Simulation summary

Within CAM-B3LYP, alpha-carbon tetrafluoride (4 GPa) is found to have a computed band gap of 15.8 eV. Within DFT (PBEsol), Sr2Ga2O5 (Immm) is found to have a density of 3.550 g/cm³, a mean distance to the nearest neighbour of 1.925 Å, a lattice constant a of 3.735 Å, a lattice constant b of 6.063 Å, a lattice constant c of 16.30 Å and a mean distance from the Ga site to its 3 nearest neighbours of 1.767 Å. Within DFT (r2SCAN), Mn3B4 (Immm) ((100) biaxial strain, ε = -2.4%) is found to have a density of states within about 0.2 eV of the Fermi level of 0.336 states/eV per atom, a spin polarisation near the Fermi level of 0.19 % and a largest spin moment on one atom of 2.365 μB. Experiment gives unstrained Mn3B4 (orthorhombic, Immm) an ordered moment of 0.44 μB (for Mn, 4.2 K, Mn II site). Na2Cd2GeSn (P-6m2) (at the lattice parameters of Na2Zn2GeSn) was studied in hybrid DFT (HSE06), where its density of states within about 0.2 eV of the Fermi level equals 0.240 states/eV per atom. HgCd5S2Te4 (P3m1) was studied in PET-OMat-S (machine-learned potential), where its elastic constant C44 equals 11.86 GPa, its Poisson's ratio (Hill average) equals 0.342, its longitudinal speed of sound in a polycrystal equals 3.171 km/s, its transverse speed of sound in a polycrystal equals 1.554 km/s and its elastic Debye temperature equals 162.2 K. Within LDA+SOC, SnTe3 (P4/nmm) is found to have a density of states within about 0.2 eV of the Fermi level of 0.448 states/eV per atom. Cs2NbO3F (I4mm) (on the lattice of Rb2NbO3F) was studied in DFT (r2SCAN), where its computed band gap equals 2.1 eV. cubic CaMn7O12 was studied in WC (remark: not the ground state), where its density of states within about 0.4 eV of the Fermi level equals 0.321 states/eV per atom, its spin polarisation near the Fermi level equals 6.99 % and its largest spin moment on one atom equals 3.247 μB.